Calculated properties

B3LYP-D4/C-PCM predicts that the second transition state in the aqueous cleavage of the Si-N bond of SiF3-NHBH2 (a cluster model of SiBN) by OH⁻ (3 further explicit waters, etchant at 1 mol/L, associative path; at this point: Si-N breaks and 2 H transfers) has a length of the Si–N bond to the leaving group of 1.983 Å and a magnitude of the unstable-mode frequency of 739 cm⁻¹.
B3LYP-D4/C-PCM gives intermediate 2 of Si(NH2)(OH)2-N(SiH3)2 + H2O (Si–N scission, NH3-assisted, aqueous, silicon nitride cluster model) (3 further explicit waters, etchant at 1 mol/L, associative path; at this point: adduct) a length of the Si–N bond to the leaving group of 1.768 Å.
B3LYP-D4/C-PCM predicts that the second transition state in the aqueous cleavage of the Si-N bond of Si(NH2)F2-N(SiH3)2 (a cluster model of silicon nitride) by two HF (3 further explicit waters, etchant at 1 mol/L, its parts already together, associative path; at this point: Si-F forms and H transfer) has a length of the Si–N bond to the leaving group of 1.732 Å, a magnitude of the unstable-mode frequency of 50 cm⁻¹, a silicon–fluorine separation along the forming bond of 2.693 Å and a bond angle between the attacking and departing groups of 174 deg.